formula	symmetry	case	functional	remark	result
the gas-phase dissociation SnCl3(NMe2)⁺ → SnCl3 + NMe2⁺	-	-	ωB97M-V//ωB97X-D3(BJ)	not checked against measurements; a ground state's spin is unsure; the ion is taken intact, though it has a lower isomer	energy of dissociation at 0 K 3.02 eV
α-quartz SiO2	P3221	C on O's site, in its lowest form at each charge	DFT-HSE06	not checked against measurements	Ω_rel for q = -1 with E_F at the valence-band maximum 9.8 Å^3; charge-state -1 relaxation volume, Fermi level pinned to the conduction band edge -7.1 Å^3
perovskite SrTiO3:La,Al (1 La_Sr + 1 Al_Ti per 4 f.u.)	-	lowest arrangement found, (110) film clamped to the lattice of SrRuO3, space group P1, pseudocubic axes a ≤ b, single domain at 0 K and fixed strain	r²SCAN+rVV10 with PBEsol's Born charges and ε∞	this method missed its lab check; functionals disagree on how polar it is; for one orientation of the dopants; the cell is polar, so this may be a frozen ferroelectric's response; its symmetry isn't settled; r2SCAN+rVV10 missed a lab check of how strain shifts anatase's soft mode; omits the quantum motion that keeps real SrTiO3 non-polar	out-of-plane induced polarization at 1 MV/cm (softer sense) 11.74 μC cm⁻²; capacitive energy density at 1 MV/cm (E ⊥ film plane, softer bias direction) 3.98 J/cm³
4H-SiC:Al (P63mc, 1.56% of Si sites, [Al] = 7.6×10²⁰ cm⁻³)	-	periodic array of neutral dopants, site beside 4 C (hexagonal), at the undoped r2SCAN lattice, site symmetry 3m	DFT-r2SCAN	not checked against measurements; another form is close in energy, and other methods may prefer it	Δ(E_VBM − E_F) on switching on spin-orbit coupling for the pristine host in the rigid-band approximation (RBA) at the same p-type carrier density 0.004 eV